B2GP-PLYP-D3(BJ)//ωB97X-D3(BJ) gives the gas-phase dissociative ionization e⁻ + Ta(NtBu)Cl3 → TaCl3 + NtBu⁺ (rearranged) + 2 e⁻ (remark: not checked against measurements; a ground state's spin is unsure) a thermodynamic threshold (T = 0 K) of 12.65 eV. one-shot HSE06 on r2SCAN+rVV10 orbitals and geometries predicts that a slab model of the orthorhombic Pbcn HfO2 (110) surface (free-standing, 6 cation layers) (bare slab, Miller indices for a 4.9 × 5.7 × 5.2 Å cell) (remark: not checked against measurements) has a surface energy γ (mean of both faces) of 1.5 J/m², an energy with respect to the bulk monoclinic (P21/c) phase of 366.0 meV per cation and a bulk energy of the parent phase with respect to monoclinic P21/c bulk of 65.4 meV per cation. LAK on r2SCAN geometries predicts that an O atom (bonded to 3 Ga at 1.85 to 2.07 Å) in amorphous Ga-Zn oxide (Ga:Zn = 2:1) (defect-free, quenched sample 2) (remark: such values missed their lab check; a learned potential made the glass) has a NQCC C_Q for ¹⁷O of 3.65 MHz. ωB97M-V//r2SCAN+rVV10 predicts that the reaction Mg* + 2 Htfac(g) → Mg vacancy holding 2 H + Mg(tfac)2(g) (tfac = trifluoroacetylacetonate) at a top Mg atom (originally bonded to 5 O) on clean (100) surface of MgO (surface unit cell of 1.41 nm²) (remark: r2SCAN+rVV10 missed its lab check on which materials etch) has an overall ΔE per removed atom of -0.25 eV. rev-vdW-DF2 predicts that the band of the antisymmetric Si-H stretch of SiH3 bonded to Si (2 modes per cell) at the reacting site after the step Si2H6(g) → Si2H5* + H* (at the two atoms of one dimer (bare Si and bare Ge)) on Si (001) (2×1 phase, H-capped elsewhere) (2.4 nm² supercell) (remark: the product may have lower forms) has an intensity-weighted band center in the harmonic approximation of 2148 cm-1. HSE06//r2SCAN+rVV10 gives the removal of one surface atom as AlF3(g) on rearranged F-containing amorphous Al2O3 after adsorption of 7.2 HF/nm² (surface unit cell of 1.11 nm²) (remark: not checked against measurements; a rebuilt layer, which a real surface needn't reach; an upper bound; one patch of a glass that a learned potential made) a lowest removal energy found among the sites, with any ligands supplied by the surface of 3.17 eV. rev-vdW-DF2 gives an adlayer of SiH3 on Si-terminated NbSi2(10-12) (1.53 nm² cell) (remark: at best metastable in rev-vdW-DF2; lies above a mixture of thinner and denser layers in rev-vdW-DF2) a work function of the adsorbate-covered surface at 9.1 per nm² of 4.88 eV and a layer-averaged Bader charge of the adsorbates at a surface density of 9.1 nm⁻² of -0.10 e. HISS predicts that a regular Al-Sn bond near the interface of amorphous Al2O3 on SnO(001) (0.7 Å into the SnO from interface 1, total charge 0, reaction: Al-Sn + H2 → Al-H + H-Sn) (remark: one path at one site in one model; the reactants have a lower arrangement; not checked against measurements) has a ΔEIS vs. neutral site + H2(g) of 0.08 eV.